| compound | symmetry | case | functional | computed electronic band gap [eV] |
|---|---|---|---|---|
| Al1 La2 O6 Y1 | P4/mmm | - | PBE | 1.80 |
| Fe1 Ni3 | R-3m | -3.6% axial strain along [0001] at fixed cross-section | PBEsol | 0.00 |
| Re1 S1 Te1 | R3m | at p = 6 GPa | PBEsol | 0.00 |
| ordered LiTa0.5Nb0.5O3 | R-3 | +2% biaxial strain parallel to (10-10) | PBE | 2.66 |
| Sn2AsBr | Amm2 | at 1 GPa | r2SCAN+rVV10 | 0.00 |
| As3 Ga2 In4 P3 | Cm | - | optB86b-vdW | 0.18 |
| In2GaP2Sb | Imm2 | on the lattice of In2GaAs2Sb | r²SCAN | 0.26 |
| ordered Hf0.25Zr0.75Se2 | P-3m1 | +0.5% biaxial strain parallel to (0001) | HSEsol | 0.62 |